AgAsP₂Se₆ in R-3 / r²SCAN+rVV10 shifted to the HSE06 gap / ordinary index no at 589 nm (E ⊥ c) 4.61 / refractive index along the c axis at 589 nm 3.62
OsPa₂Si₂ in Immm / DFT (r2SCAN) / average volume per atom 18.8 A^3/atom
Ir₂Sc₂Zr in P-3m1, 193Ir Mössbauer spectrum / DFT (r2SCAN) / isomer shift at Ir nuclei with respect to a metallic Ir absorber 2.27 mm/s
NbPd14Au in P4/mmm / DFT (r2SCAN) / real part of the relative permittivity at 633 nm -14 / imaginary part of the dielectric constant at a wavelength of 633 nm 24
CaO₆W₂ in C2/m / r²SCAN+U / net magnetic moment μ 0.22 μ_B/atom
Cu₂GeSe₄Zn in I-4 / DFT (r2SCAN) / mean Bader basin volume V_Bader of Cu 15.2 Å^3 / mean Bader basin volume V_Bader of Zn 14.6 Å^3 / mean Bader basin volume V_Bader of Ge 16.6 Å^3 / mean Bader basin volume V_Bader of Se 28.1 Å^3
AlSe₂Y₃ in Immm / r²SCAN+rVV10 / imaginary part of the dielectric constant due to interband transitions at 3 eV 8.1 / imaginary part of the dielectric constant due to interband transitions at 5 eV 5.8
Ag2CrTe4 in Imma / r²SCAN+rVV10 / N(EF) 0.52 per eV per atom
Ba2V4Te3O18 in C2/c / DFT (r2SCAN) / elastic constant C11 72.7 GPa / elastic constant C12 16.3 GPa / elastic constant C13 37.3 GPa / elastic constant C22 45.7 GPa / elastic constant C23 13.7 GPa / elastic constant C33 97.3 GPa
Br₆CaMnSn in P-31c / r²SCAN+U+rVV10 / average partial charge on calcium by Bader partitioning 1.56 e / average partial charge on manganese by Bader partitioning 1.36 e / average partial charge on tin by Bader partitioning 1.25 e / average partial charge on bromine by Bader partitioning -0.70 e
IrNi₄Pt₅ in P4/mmm / DFT (r2SCAN) / ΔEf -0.07 eV/atom
Hf₄Ir₇Si₆ in Im-3m / DFT (r2SCAN) / free-carrier plasma frequency 2.41 eV / RMS Fermi velocity 4.14 ×10⁵ m/s / interconnect figure of merit ρλ 35.6 ×10⁻¹⁶ Ω m²
PdSe₄Te in C2/m / r²SCAN+rVV10 / imaginary part of the dielectric constant due to interband transitions at 3 eV 19 / imaginary part of the dielectric constant due to interband transitions at 5 eV 3.8
Au₅CaIn₂ in Immm / DFT (r2SCAN) / optical absorption per unit volume of a small spherical particle in water between 400 and 700 nm 21 μm²/μm³ / optical absorption per unit volume of a small spherical particle in water between 700 and 1350 nm 3.4 μm²/μm³
Cu₃NbNi₄O₁₂ in Im-3 / r²SCAN+U / 450 nm reflectance 27 % / 550 nm reflectance 18 % / 633 nm reflectance 20 % / 650 nm reflectance 22 %
Br₁₂NaSn₅ in C2/m / r²SCAN+rVV10 / ΔEf -0.86 eV/atom